Relaxed structures from a DFT study of an adatom of Fe on free-standing monolayer h-BN

They can include metastable forms and reference structures, such as a clean host or a free molecule. Learned potentials proposed many of the starting structures, and made any amorphous part.

A slab (B81FeN81, charge +2, net moment 4 μB), relaxed in HSE06:
163
Lattice="22.4557 0 0 -11.2278 19.4472 0 0 0 16" pbc="T T F"
B 7.494 0.004 7.043
B 9.982 0.003 7.01
B 12.474 0.003 7.01
B 14.962 0.004 7.044
N 7.487 1.442 7.046
N 9.981 1.441 7.014
N 12.475 1.441 7.014
N 14.969 1.442 7.047
B 8.738 2.164 7.025
B 11.228 2.162 7.011
B 13.718 2.164 7.026
N 8.734 3.602 7.023
N 11.228 3.602 7.013
N 13.722 3.602 7.023
B 7.491 4.323 7.03
B 9.982 4.323 7.015
B 12.475 4.323 7.015
B 14.965 4.323 7.03
N -2.496 5.762 7.039
N 0 5.76 7.037
N 2.497 5.761 7.039
N 4.992 5.762 7.031
N 7.487 5.762 7.022
N 9.981 5.762 7.016
N 12.475 5.762 7.017
N 14.97 5.762 7.022
N 17.464 5.762 7.032
B -1.25 6.486 7.024
B 1.25 6.486 7.024
B 3.747 6.485 7.024
B 6.241 6.484 7.021
B 8.736 6.482 7.019
B 11.228 6.48 7.019
B 13.721 6.482 7.019
B 16.215 6.484 7.021
B 18.709 6.485 7.025
N -3.743 7.923 7.008
N -1.248 7.921 7.002
N 1.248 7.921 7.002
N 3.744 7.923 7.008
N 6.239 7.922 7.015
N 8.734 7.922 7.024
N 11.228 7.921 7.03
N 13.723 7.922 7.024
N 16.217 7.922 7.015
B -4.992 8.643 7.008
B -2.496 8.644 6.998
B 0 8.643 6.993
B 2.496 8.644 6.998
B 4.993 8.643 7.008
B 7.486 8.639 7.022
B 9.98 8.638 7.036
B 12.476 8.638 7.036
B 14.97 8.639 7.022
N -4.991 10.083 7.006
N -2.496 10.083 6.988
N 0 10.083 6.982
N 2.496 10.083 6.988
N 4.992 10.083 7.006
N 7.486 10.082 7.033
N 14.97 10.082 7.033
B -6.237 10.799 7.023
B -3.743 10.802 6.995
B -1.248 10.805 6.98
B 1.249 10.805 6.981
B 3.743 10.802 6.996
B 6.237 10.799 7.023
N -6.239 12.244 7.034
N -3.744 12.245 6.996
N -1.248 12.245 6.977
N 1.249 12.245 6.978
N 3.745 12.245 6.997
N 6.24 12.244 7.035
B -4.989 12.962 7.016
B -2.494 12.965 6.986
B 0 12.965 6.977
B 2.494 12.965 6.987
B 4.989 12.962 7.017
N -4.993 14.407 7.024
N -2.496 14.406 6.991
N 0 14.406 6.98
N 2.497 14.406 6.992
N 4.993 14.407 7.025
B -3.739 15.125 7.011
B -1.247 15.127 6.987
B 1.247 15.127 6.988
B 3.739 15.125 7.012
N -3.743 16.568 7.024
N -1.248 16.567 6.995
N 1.248 16.567 6.996
N 3.743 16.568 7.025
B -2.49 17.288 7.011
B 0 17.287 6.996
B 2.491 17.288 7.012
N -2.494 18.728 7.019
N 0 18.728 7.003
N 2.495 18.728 7.02
B 5.008 0.008 7.115
B 17.448 0.008 7.116
N 4.993 1.442 7.111
N 17.463 1.442 7.111
B -1.261 2.18 7.139
B 1.261 2.18 7.139
B 3.759 2.172 7.124
B 6.248 2.167 7.067
B 16.208 2.167 7.068
B 18.697 2.172 7.124
N -1.249 3.601 7.093
N 1.25 3.601 7.093
N 3.745 3.602 7.083
N 6.24 3.602 7.051
N 16.216 3.602 7.051
N 18.711 3.602 7.084
B 0 4.33 7.07
B 2.503 4.331 7.071
B 4.999 4.327 7.053
B 17.457 4.327 7.054
B 19.953 4.331 7.072
N 9.981 10.081 7.059
N 12.475 10.081 7.059
B 8.733 10.795 7.058
B 11.228 10.791 7.079
B 13.723 10.795 7.058
N 8.734 12.242 7.087
N 11.228 12.24 7.125
N 13.722 12.242 7.086
B 9.979 12.945 7.132
B 12.477 12.945 7.132
B 7.483 12.953 7.069
B 14.974 12.953 7.068
N -7.487 14.404 7.083
N 7.487 14.404 7.084
B -6.231 15.122 7.055
B 6.231 15.122 7.057
B 8.724 15.104 7.131
B 13.732 15.104 7.13
N -8.728 16.563 7.129
N -6.237 16.568 7.075
N 6.237 16.568 7.077
N 8.728 16.563 7.131
B -7.462 17.288 7.119
B -4.979 17.289 7.056
B 4.98 17.289 7.057
B 7.463 17.288 7.121
N -4.989 18.729 7.071
N 4.989 18.729 7.072
B 0 0.043 7.209
B 2.532 0.021 7.238
B 19.924 0.021 7.238
N 0 1.448 7.151
N 2.498 1.442 7.184
N 19.958 1.442 7.184
N 9.981 14.402 7.192
N 12.475 14.402 7.191
B -9.942 17.264 7.195
B 9.942 17.264 7.196
N -7.483 18.729 7.171
N 7.483 18.729 7.172
B 11.228 15.083 7.255
N -9.982 18.724 7.348
N 9.982 18.724 7.347
N 11.228 16.57 7.364
Fe 11.228 18.027 9.023

A slab (B81FeN81, charge -1, net moment 3 μB), relaxed in r2SCAN+rVV10:
163
Lattice="22.4948 0 0 -11.2474 19.4811 0 0 0 16" pbc="T T F"
B 7.496 -0.002 6.67
B 9.997 -0.001 6.66
B 12.498 -0.001 6.66
B 14.999 -0.002 6.669
N 5 1.442 6.701
N 7.499 1.442 6.673
N 9.998 1.442 6.663
N 12.497 1.442 6.663
N 14.997 1.442 6.674
N 17.496 1.442 6.705
B 3.739 2.158 6.727
B 6.243 2.161 6.687
B 8.746 2.163 6.669
B 11.248 2.163 6.665
B 13.75 2.163 6.67
B 16.253 2.161 6.69
B 18.756 2.158 6.734
N -1.25 3.613 6.712
N 1.251 3.613 6.709
N 3.749 3.608 6.704
N 6.249 3.607 6.684
N 8.748 3.607 6.67
N 11.248 3.607 6.666
N 13.748 3.607 6.672
N 16.247 3.607 6.688
N 18.747 3.608 6.71
B -2.494 4.326 6.704
B 0 4.326 6.705
B 2.495 4.326 6.699
B 4.994 4.325 6.689
B 7.495 4.327 6.676
B 9.997 4.328 6.669
B 12.499 4.328 6.669
B 15 4.327 6.678
B 17.502 4.325 6.694
N -2.499 5.775 6.682
N 0 5.776 6.682
N 2.5 5.775 6.679
N 4.999 5.772 6.676
N 7.498 5.772 6.671
N 9.998 5.772 6.668
N 12.498 5.772 6.669
N 14.997 5.772 6.674
N 17.497 5.772 6.68
B -3.746 6.492 6.678
B -1.248 6.492 6.677
B 1.249 6.492 6.676
B 3.747 6.492 6.674
B 6.246 6.492 6.672
B 8.747 6.493 6.669
B 11.248 6.493 6.669
B 13.749 6.493 6.671
B 16.249 6.492 6.675
N -3.748 7.938 6.667
N -1.249 7.939 6.666
N 1.25 7.939 6.664
N 3.749 7.938 6.665
N 6.248 7.937 6.666
N 8.748 7.937 6.668
N 11.248 7.937 6.67
N 13.748 7.937 6.67
N 16.247 7.937 6.669
B -4.997 8.658 6.667
B -2.498 8.658 6.664
B 0 8.658 6.662
B 2.499 8.658 6.662
B 4.998 8.658 6.664
B 7.498 8.659 6.667
B 9.998 8.66 6.67
B 12.498 8.66 6.671
B 14.998 8.659 6.669
N -4.998 10.101 6.662
N -2.499 10.102 6.658
N 0 10.102 6.656
N 2.499 10.102 6.656
N 4.999 10.101 6.659
N 7.498 10.101 6.665
N 9.998 10.102 6.673
N 12.498 10.102 6.674
N 14.997 10.101 6.668
B -6.248 10.824 6.666
B -3.748 10.823 6.659
B -1.249 10.822 6.656
B 1.25 10.822 6.655
B 3.749 10.823 6.657
B 6.248 10.824 6.663
B 8.748 10.826 6.672
B 11.248 10.827 6.679
B 13.747 10.826 6.674
N -6.247 12.265 6.666
N -3.748 12.265 6.656
N -1.249 12.266 6.652
N 1.25 12.266 6.651
N 3.748 12.265 6.654
N 6.248 12.265 6.662
N 8.748 12.266 6.676
N 11.248 12.266 6.689
N 13.748 12.266 6.679
B -7.498 12.99 6.675
B -4.998 12.988 6.662
B -2.499 12.987 6.654
B 0 12.987 6.652
B 2.5 12.987 6.653
B 4.999 12.988 6.658
B 7.499 12.99 6.671
B 9.998 12.994 6.691
B 12.497 12.994 6.694
N -7.495 14.429 6.679
N -4.996 14.429 6.661
N -2.498 14.429 6.653
N 0 14.43 6.65
N 2.498 14.429 6.651
N 4.997 14.429 6.658
N 7.496 14.429 6.674
N 9.997 14.43 6.707
N 12.498 14.431 6.71
B -8.748 15.157 6.701
B -6.249 15.153 6.673
B -3.749 15.152 6.658
B -1.249 15.151 6.652
B 1.25 15.151 6.652
B 3.75 15.152 6.656
B 6.249 15.153 6.668
B 8.749 15.157 6.695
B 11.248 15.164 6.736
N -8.743 16.592 6.709
N -6.244 16.592 6.676
N -3.747 16.593 6.659
N -1.249 16.594 6.653
N 1.249 16.594 6.652
N 3.747 16.593 6.657
N 6.245 16.592 6.671
N 8.744 16.591 6.701
B -7.5 17.318 6.7
B -5 17.316 6.67
B -2.5 17.316 6.658
B 0 17.316 6.654
B 2.5 17.316 6.657
B 5.001 17.316 6.667
B 7.501 17.317 6.694
N -7.493 18.757 6.704
N -4.996 18.758 6.674
N -2.498 18.758 6.66
N 0 18.758 6.657
N 2.499 18.758 6.66
N 4.997 18.758 6.672
N 7.494 18.757 6.701
B -6.253 19.478 6.694
B 6.254 19.478 6.694
N 2.501 1.443 6.766
N 19.995 1.443 6.775
N 0.001 1.459 6.825
B -1.238 2.161 6.776
B 1.24 2.16 6.771
N 11.248 16.595 6.777
B -9.995 17.328 6.775
B 9.995 17.327 6.769
N -9.983 18.751 6.825
N 9.984 18.751 6.819
B -8.756 19.474 6.769
B 8.757 19.473 6.767
B 0 -0.001 7.122
Fe 0.026 0.031 9.35

A slab (B81FeN81, charge -1, net moment 3 μB), relaxed in HSE06:
163
Lattice="22.4557 0 0 -11.2278 19.4472 0 0 0 16" pbc="T T F"
B 7.482 -0.001 6.603
B 9.98 -0.001 6.58
B 12.477 -0.001 6.58
B 14.974 -0.001 6.602
N 7.485 1.44 6.608
N 9.98 1.44 6.585
N 12.476 1.44 6.584
N 14.971 1.44 6.606
B 6.231 2.158 6.633
B 8.73 2.159 6.597
B 11.228 2.16 6.585
B 13.726 2.159 6.595
B 16.225 2.158 6.63
N 6.237 3.601 6.624
N 8.732 3.601 6.596
N 11.228 3.601 6.587
N 13.724 3.601 6.595
N 16.219 3.601 6.621
B 4.984 4.318 6.632
B 7.482 4.32 6.606
B 9.979 4.321 6.59
B 12.477 4.321 6.589
B 14.975 4.32 6.603
B 17.472 4.318 6.629
N -2.494 5.764 6.611
N 0 5.766 6.616
N 2.495 5.764 6.614
N 4.989 5.762 6.607
N 7.485 5.762 6.596
N 9.98 5.762 6.588
N 12.476 5.762 6.587
N 14.972 5.762 6.594
N 17.467 5.762 6.604
B -3.739 6.481 6.599
B -1.246 6.481 6.602
B 1.247 6.481 6.603
B 3.74 6.481 6.601
B 6.235 6.481 6.596
B 8.731 6.482 6.59
B 11.228 6.483 6.587
B 13.725 6.482 6.588
B 16.221 6.481 6.593
N -3.742 7.924 6.579
N -1.247 7.925 6.578
N 1.248 7.925 6.579
N 3.742 7.924 6.581
N 6.237 7.923 6.584
N 8.733 7.923 6.586
N 11.228 7.924 6.587
N 13.724 7.923 6.585
N 16.219 7.923 6.582
B -4.988 8.643 6.577
B -2.494 8.643 6.573
B 0 8.643 6.571
B 2.494 8.643 6.574
B 4.989 8.643 6.579
B 7.484 8.644 6.584
B 9.98 8.645 6.589
B 12.476 8.645 6.588
B 14.972 8.644 6.583
N -4.989 10.084 6.569
N -2.494 10.085 6.561
N 0 10.085 6.558
N 2.495 10.085 6.562
N 4.99 10.084 6.571
N 7.485 10.084 6.583
N 9.98 10.085 6.594
N 12.476 10.085 6.593
N 14.971 10.084 6.581
B -6.237 10.806 6.577
B -3.742 10.805 6.564
B -1.247 10.804 6.557
B 1.248 10.804 6.557
B 3.742 10.805 6.565
B 6.238 10.806 6.579
B 8.733 10.808 6.594
B 11.228 10.809 6.602
B 13.723 10.808 6.593
N -6.236 12.245 6.579
N -3.741 12.245 6.561
N -1.247 12.245 6.552
N 1.248 12.245 6.552
N 3.742 12.245 6.562
N 6.237 12.245 6.581
N 8.733 12.246 6.605
N 11.228 12.246 6.62
N 13.724 12.246 6.604
B -7.485 12.969 6.599
B -4.99 12.966 6.573
B -2.495 12.965 6.557
B 0 12.965 6.552
B 2.495 12.965 6.558
B 4.991 12.966 6.574
B 7.486 12.969 6.6
B 9.981 12.972 6.629
B 12.475 12.972 6.628
N -7.483 14.405 6.612
N -4.988 14.405 6.579
N -2.494 14.405 6.559
N 0 14.405 6.553
N 2.494 14.405 6.559
N 4.989 14.405 6.58
N 7.484 14.405 6.614
B -6.238 15.128 6.603
B -3.743 15.126 6.573
B -1.247 15.126 6.558
B 1.248 15.126 6.558
B 3.744 15.126 6.573
B 6.239 15.128 6.605
N -6.234 16.565 6.617
N -3.741 16.565 6.58
N -1.247 16.566 6.563
N 1.247 16.566 6.563
N 3.741 16.565 6.58
N 6.235 16.565 6.619
B -4.992 17.286 6.605
B -2.496 17.286 6.575
B 0 17.286 6.566
B 2.496 17.286 6.575
B 4.993 17.286 6.605
N -4.988 18.726 6.616
N -2.494 18.726 6.583
N 0 18.727 6.572
N 2.495 18.726 6.582
N 4.989 18.726 6.615
N 4.99 1.44 6.664
N 17.466 1.44 6.661
B 3.732 2.155 6.704
B 18.724 2.155 6.701
N -1.247 3.606 6.676
N 1.248 3.606 6.678
N 3.742 3.602 6.663
N 18.714 3.602 6.66
B -2.49 4.318 6.65
B 0 4.319 6.661
B 2.49 4.318 6.653
N 9.98 14.406 6.659
N 12.476 14.406 6.658
B -8.733 15.132 6.65
B 8.734 15.132 6.652
B 11.228 15.139 6.699
N -8.729 16.564 6.677
N 8.729 16.564 6.68
B -7.488 17.288 6.662
B 7.488 17.288 6.664
N -7.481 18.725 6.68
N 7.482 18.725 6.681
B -6.243 19.445 6.655
B 6.244 19.445 6.654
N 2.496 1.441 6.772
N 19.961 1.441 6.768
B -1.235 2.157 6.77
B 1.236 2.157 6.772
N 11.228 16.566 6.766
B -9.978 17.299 6.77
B 9.979 17.299 6.772
B -8.742 19.439 6.773
B 8.743 19.439 6.773
N 0 1.457 6.852
N -9.966 18.719 6.853
N 9.966 18.719 6.855
B 0 0.001 7.175
Fe 11.206 19.424 9.448

A slab (B81FeN81, charge -2), relaxed in r2SCAN+rVV10:
163
Lattice="22.4948 0 0 -11.2474 19.4811 0 0 0 16" pbc="T T F"
N -1.249 7.943 7.05
B -2.498 8.66 7.045
B 0 8.66 7.04
N -4.997 10.102 7.046
N -2.499 10.103 7.021
N 0 10.103 7.016
N 2.498 10.102 7.034
B -3.748 10.823 7.03
B -1.249 10.823 7.014
B 1.249 10.823 7.021
N -3.747 12.265 7.021
N -1.249 12.266 7.003
N 1.248 12.265 7.012
N 3.745 12.264 7.048
B -4.997 12.987 7.045
B -2.498 12.987 7.014
B 0 12.987 7.01
B 2.498 12.987 7.033
N -2.497 14.429 7.017
N -0.001 14.429 7.012
N 2.495 14.427 7.039
B -3.748 15.151 7.04
B -1.249 15.151 7.021
B 1.249 15.151 7.033
N -1.249 16.593 7.034
N 1.246 16.592 7.047
B 0 17.315 7.05
N 7.5 1.442 7.103
N 9.998 1.442 7.088
N 12.497 1.442 7.105
B 6.243 2.16 7.126
B 8.747 2.162 7.099
B 11.25 2.162 7.1
B 13.754 2.16 7.131
N 6.249 3.608 7.121
N 8.749 3.607 7.103
N 11.248 3.607 7.106
N 13.748 3.607 7.129
B 2.493 4.327 7.145
B 4.993 4.325 7.126
B 7.495 4.327 7.11
B 9.998 4.328 7.106
B 12.501 4.327 7.116
B 15.004 4.325 7.137
N -2.499 5.782 7.108
N 0.001 5.782 7.102
N 2.5 5.778 7.103
N 4.999 5.773 7.103
N 7.499 5.772 7.104
N 9.998 5.772 7.107
N 12.498 5.772 7.111
N 14.998 5.773 7.115
N 17.497 5.777 7.115
B -3.746 6.495 7.096
B -1.249 6.495 7.087
B 1.248 6.495 7.087
B 3.746 6.493 7.092
B 6.246 6.493 7.099
B 8.747 6.494 7.106
B 11.249 6.494 7.11
B 13.751 6.493 7.109
B 16.25 6.493 7.105
N -3.748 7.941 7.062
N 1.25 7.941 7.053
N 3.749 7.939 7.068
N 6.248 7.937 7.089
N 8.748 7.937 7.107
N 11.248 7.937 7.111
N 13.748 7.937 7.1
N 16.247 7.939 7.081
B -4.997 8.659 7.064
B 2.498 8.659 7.052
B 4.998 8.659 7.075
B 7.498 8.661 7.101
B 9.998 8.662 7.116
B 12.499 8.661 7.11
B 14.999 8.659 7.088
N 4.997 10.101 7.067
N 7.498 10.101 7.106
N 9.998 10.102 7.13
N 12.499 10.101 7.116
N 14.999 10.101 7.082
B -6.247 10.824 7.064
B 3.748 10.824 7.05
B 6.248 10.826 7.092
B 8.748 10.831 7.132
B 11.248 10.831 7.138
B 13.749 10.826 7.105
N -6.244 12.264 7.063
N 6.244 12.263 7.101
N 13.752 12.263 7.116
B -7.496 12.989 7.097
B 4.997 12.988 7.081
B 7.497 12.994 7.146
N -7.49 14.425 7.109
N -4.993 14.427 7.05
N 4.991 14.425 7.092
B -6.247 15.151 7.088
B 3.748 15.151 7.074
B 6.247 15.153 7.144
N -6.239 16.59 7.103
N -3.745 16.592 7.053
N 3.741 16.59 7.092
B -4.998 17.314 7.087
B -2.499 17.315 7.052
B 2.5 17.314 7.08
B 5 17.314 7.143
N -4.994 18.757 7.103
N -2.497 18.758 7.068
N -0.001 18.758 7.067
N 2.495 18.757 7.1
N 9.999 18.76 7.076
B -6.253 19.476 7.145
B -3.751 19.478 7.092
B -1.249 19.479 7.075
B 1.252 19.478 7.091
B 3.755 19.476 7.145
N 2.503 1.445 7.238
N 5.001 1.442 7.152
N 14.996 1.442 7.157
N 17.494 1.444 7.247
B 1.233 2.16 7.244
B 3.736 2.157 7.184
B 16.26 2.156 7.193
N -1.249 3.623 7.176
N 1.251 3.619 7.175
N 3.75 3.61 7.152
N 16.247 3.609 7.164
N 18.746 3.618 7.186
B -2.496 4.329 7.159
B -0.002 4.33 7.153
B 17.504 4.327 7.157
N 8.747 12.265 7.159
N 11.25 12.265 7.166
B 9.998 13.003 7.195
B 12.499 12.995 7.159
N 7.49 14.424 7.172
N 9.998 14.428 7.249
N 12.506 14.425 7.188
B -8.746 15.154 7.16
B 8.744 15.169 7.245
N -8.734 16.587 7.177
N 6.235 16.587 7.162
B -7.498 17.314 7.154
N -7.487 18.755 7.176
N 4.989 18.755 7.171
B -8.76 19.469 7.244
B 6.262 19.468 7.244
N 0.003 1.467 7.308
N 19.995 1.466 7.317
B -1.248 2.164 7.266
B 18.764 2.159 7.254
B 11.252 15.17 7.256
N 8.728 16.581 7.304
N 11.267 16.582 7.318
B -9.997 17.318 7.267
B 7.498 17.316 7.254
N -9.975 18.75 7.309
N 7.477 18.748 7.303
B 9.996 17.345 7.488
B 8.772 19.465 7.487
B 11.223 19.467 7.49
Fe 10.006 18.765 8.997

A slab (B81FeN81, charge -2, net moment 4 μB), relaxed in r2SCAN+rVV10:
163
Lattice="22.4948 0 0 -11.2474 19.4811 0 0 0 16" pbc="T T F"
N 9.998 18.76 6.927
B 7.498 -0.001 7.006
B 9.998 -0.001 7.001
B 12.499 -0.001 7.006
N 5 1.443 7.027
N 7.499 1.443 7.011
N 9.998 1.443 7.006
N 12.497 1.443 7.011
N 14.996 1.443 7.028
B -1.249 2.166 7.043
B 3.743 2.161 7.039
B 6.246 2.163 7.019
B 8.748 2.164 7.009
B 11.249 2.164 7.01
B 13.751 2.163 7.019
B 16.253 2.161 7.04
N -1.249 3.616 7.011
N 1.251 3.613 7.024
N 3.75 3.608 7.027
N 6.249 3.608 7.018
N 8.748 3.607 7.011
N 11.248 3.607 7.011
N 13.747 3.608 7.018
N 16.247 3.608 7.028
N 18.746 3.613 7.025
B -2.498 4.33 7.013
B -0.001 4.33 7.013
B 2.497 4.328 7.02
B 4.996 4.327 7.019
B 7.497 4.328 7.013
B 9.998 4.329 7.011
B 12.499 4.328 7.014
B 15 4.327 7.019
B 17.5 4.328 7.021
N -2.499 5.777 7
N 0.001 5.777 6.999
N 2.5 5.775 7.006
N 4.999 5.773 7.01
N 7.499 5.772 7.011
N 9.998 5.772 7.011
N 12.498 5.772 7.011
N 14.997 5.773 7.011
N 17.496 5.775 7.007
B -3.748 6.494 7
B -1.249 6.495 6.995
B 1.249 6.494 6.999
B 3.748 6.493 7.005
B 6.248 6.493 7.009
B 8.748 6.494 7.011
B 11.248 6.494 7.011
B 13.749 6.493 7.009
B 16.248 6.493 7.006
N -3.749 7.939 6.991
N -1.249 7.94 6.987
N 1.25 7.939 6.99
N 3.749 7.938 6.998
N 6.249 7.937 7.005
N 8.748 7.937 7.011
N 11.248 7.937 7.011
N 13.748 7.937 7.006
N 16.247 7.938 6.998
B -4.998 8.659 6.992
B -2.499 8.659 6.986
B 0 8.659 6.986
B 2.499 8.659 6.992
B 4.999 8.659 7
B 7.498 8.66 7.009
B 9.998 8.66 7.013
B 12.498 8.66 7.009
B 14.998 8.659 7.001
N -4.997 10.102 6.988
N -2.499 10.103 6.981
N 0 10.103 6.981
N 2.499 10.102 6.987
N 4.998 10.101 6.998
N 7.498 10.101 7.01
N 9.998 10.101 7.017
N 12.498 10.101 7.01
N 14.998 10.101 6.998
B -6.247 10.823 6.992
B -3.748 10.823 6.983
B -1.249 10.823 6.979
B 1.25 10.823 6.983
B 3.749 10.823 6.992
B 6.249 10.824 7.005
B 8.748 10.827 7.019
B 11.248 10.827 7.019
B 13.748 10.824 7.005
N -6.246 12.265 6.99
N -3.747 12.265 6.981
N -1.249 12.266 6.978
N 1.249 12.265 6.981
N 3.747 12.265 6.99
N 6.247 12.264 7.006
N 8.748 12.265 7.027
N 11.249 12.266 7.027
N 13.75 12.264 7.006
B -7.497 12.988 6.999
B -4.998 12.987 6.986
B -2.499 12.987 6.98
B 0 12.987 6.98
B 2.499 12.987 6.986
B 4.998 12.988 6.999
B 7.498 12.991 7.021
B 9.998 12.995 7.039
B 12.498 12.991 7.02
N -7.493 14.428 6.999
N -4.995 14.429 6.986
N -2.498 14.43 6.981
N 0 14.43 6.981
N 2.497 14.429 6.987
N 4.995 14.428 7
N 7.494 14.427 7.025
N 12.502 14.427 7.024
B -8.746 15.153 7.013
B -6.247 15.152 6.995
B -3.748 15.151 6.986
B -1.249 15.152 6.983
B 1.25 15.151 6.986
B 3.749 15.152 6.995
B 6.248 15.153 7.013
N -8.74 16.59 7.01
N -6.243 16.593 6.999
N -3.746 16.594 6.991
N -1.249 16.594 6.988
N 1.248 16.594 6.991
N 3.745 16.593 7
N 6.241 16.591 7.012
B -9.996 17.316 7.043
B -7.498 17.315 7.013
B -4.998 17.315 6.999
B -2.499 17.316 6.992
B 0.001 17.316 6.993
B 2.5 17.316 7
B 5 17.315 7.014
B 7.497 17.316 7.044
N -7.493 18.757 7.024
N -4.996 18.758 7.007
N -2.498 18.759 6.998
N 0 18.759 6.999
N 2.498 18.758 7.008
N 4.994 18.757 7.026
B -6.251 19.479 7.021
B 3.752 19.479 7.022
N 2.501 1.444 7.056
N 17.496 1.444 7.056
N 0.001 1.456 7.063
N 19.995 1.456 7.062
B 1.243 2.163 7.052
B 18.754 2.163 7.052
N 9.998 14.429 7.056
B 8.746 15.159 7.053
B 11.25 15.159 7.052
N 8.737 16.588 7.063
N 11.259 16.588 7.062
N -9.985 18.753 7.062
N 7.487 18.754 7.063
B -8.753 19.475 7.052
B 6.254 19.476 7.053
B 19.999 -0.002 7.152
B 9.998 17.321 7.155
B 11.244 19.479 7.159
Fe 10.007 18.76 9.073

A slab (B81FeN81, charge -2, net moment 2 μB), relaxed in HSE06:
163
Lattice="22.4557 0 0 -11.2278 19.4472 0 0 0 16" pbc="T T F"
N 0 10.084 6.547
N 2.495 10.084 6.549
B -1.247 10.804 6.544
B 1.247 10.804 6.543
B 3.741 10.804 6.55
N -3.742 12.244 6.548
N -1.247 12.244 6.536
N 1.247 12.244 6.536
N 3.742 12.244 6.546
B -2.494 12.965 6.541
B 0 12.964 6.534
B 2.494 12.964 6.54
N -2.494 14.404 6.542
N 0 14.405 6.533
N 2.494 14.404 6.541
B -1.247 15.124 6.538
B 1.247 15.124 6.537
N -1.247 16.565 6.542
N 1.247 16.565 6.542
B 0 17.285 6.544
N 7.485 1.44 6.592
N 9.98 1.44 6.564
N 12.476 1.44 6.564
N 14.971 1.44 6.594
B 6.232 2.157 6.622
B 8.73 2.158 6.578
B 11.228 2.159 6.565
B 13.726 2.158 6.579
B 16.224 2.157 6.624
N 6.237 3.601 6.613
N 8.732 3.601 6.578
N 11.228 3.601 6.567
N 13.724 3.601 6.579
N 16.219 3.601 6.615
B 4.984 4.318 6.626
B 7.482 4.319 6.59
B 9.979 4.32 6.571
B 12.477 4.32 6.572
B 14.974 4.319 6.592
B 17.472 4.318 6.628
N -2.495 5.764 6.617
N 0 5.765 6.624
N 2.495 5.764 6.615
N 4.989 5.762 6.598
N 7.485 5.762 6.58
N 9.98 5.762 6.569
N 12.476 5.762 6.57
N 14.971 5.762 6.582
N 17.466 5.762 6.601
B -3.739 6.481 6.598
B -1.246 6.481 6.606
B 1.246 6.481 6.605
B 3.739 6.481 6.596
B 6.234 6.481 6.583
B 8.731 6.482 6.573
B 11.228 6.482 6.57
B 13.725 6.482 6.575
B 16.221 6.481 6.585
N -3.742 7.923 6.574
N -1.247 7.924 6.575
N 1.248 7.924 6.574
N 3.742 7.923 6.572
N 6.237 7.923 6.569
N 8.733 7.923 6.57
N 11.228 7.923 6.572
N 13.723 7.923 6.572
N 16.219 7.923 6.572
B -4.988 8.643 6.569
B -2.494 8.643 6.566
B 0 8.643 6.565
B 2.494 8.643 6.565
B 4.988 8.643 6.566
B 7.484 8.644 6.569
B 9.98 8.645 6.575
B 12.476 8.645 6.576
B 14.972 8.644 6.572
N -4.99 10.084 6.559
N -2.495 10.084 6.551
N 4.99 10.084 6.556
N 7.485 10.084 6.569
N 9.98 10.084 6.582
N 12.476 10.084 6.583
N 14.971 10.084 6.572
B -6.236 10.805 6.567
B -3.741 10.804 6.552
B 6.237 10.805 6.564
B 8.732 10.807 6.583
B 11.228 10.808 6.595
B 13.724 10.807 6.585
N -6.237 12.244 6.571
N 6.237 12.244 6.568
N 8.732 12.245 6.598
N 11.228 12.245 6.617
N 13.723 12.245 6.6
B -7.485 12.968 6.594
B -4.989 12.965 6.562
B 4.989 12.965 6.56
B 7.485 12.968 6.592
B 9.98 12.971 6.627
B 12.475 12.971 6.628
N -7.483 14.404 6.61
N -4.989 14.404 6.568
N 4.989 14.404 6.566
N 7.484 14.404 6.609
B -6.238 15.127 6.598
B -3.742 15.125 6.558
B 3.742 15.125 6.557
B 6.238 15.127 6.596
N -6.235 16.564 6.613
N -3.741 16.565 6.565
N 3.741 16.565 6.564
N 6.235 16.564 6.612
B -4.991 17.285 6.595
B -2.495 17.285 6.557
B 2.496 17.285 6.556
B 4.992 17.285 6.594
N -4.989 18.725 6.605
N -2.495 18.726 6.564
N 0 18.726 6.55
N 2.495 18.726 6.564
N 4.989 18.725 6.605
B -3.745 19.445 6.588
B -1.248 19.445 6.559
B 1.248 19.445 6.559
B 3.745 19.445 6.588
N 4.99 1.439 6.659
N 17.466 1.439 6.66
B 3.732 2.154 6.706
B 18.724 2.154 6.707
N -1.247 3.605 6.694
N 1.248 3.605 6.694
N 3.742 3.601 6.664
N 18.714 3.601 6.666
B -2.49 4.318 6.661
B 0 4.319 6.676
B 2.49 4.318 6.66
N 9.98 14.406 6.664
N 12.476 14.406 6.664
B -8.733 15.131 6.655
B 8.733 15.131 6.654
B 11.228 15.137 6.708
N -8.729 16.564 6.685
N 8.729 16.564 6.685
B -7.487 17.287 6.665
B 7.487 17.287 6.665
N -7.481 18.724 6.683
N 7.482 18.724 6.684
B -6.243 19.444 6.651
B 6.243 19.444 6.652
N 2.496 1.441 6.779
N 19.96 1.44 6.78
B -1.236 2.157 6.79
B 1.236 2.157 6.789
N 11.228 16.565 6.781
B -9.977 17.298 6.784
B 9.978 17.298 6.784
B -8.742 19.439 6.783
B 8.742 19.439 6.783
N 0 1.456 6.875
N -9.966 18.718 6.869
N 9.966 18.718 6.869
B 0 -0.002 7.189
Fe 0 0.027 9.467
